Calculated properties

| formula | space group | method | magnetic moment [μB per atom] |
|---|---|---|---|
| orthorhombic FeSc2PuO8 | Cmmm | r2SCAN+U | 0.0 |
| rhombohedral Na4PaNp3N8 | R-3m | DFT (r2SCAN) | 0.4 |
| rhombohedral Pu2RhCu3 | R-3m | DFT (r2SCAN) | 0.0 |
| monoclinic CsCaFe2Cl8 | C2/m | r2SCAN+U+rVV10 | 0.8 |
| monoclinic Rb2U2NpS6 | C2/m | r2SCAN+rVV10 | 0.8 |
| orthorhombic ordered Ba0.5Ca0.5 | Pmma | DFT (r2SCAN) | 0.0 |
| monoclinic plutonium tetrabromide | C2/m | r2SCAN+rVV10 | 0.8 |
| tetragonal Na5CoO2Te | P4/mmm | DFT (r2SCAN) | 0.0 |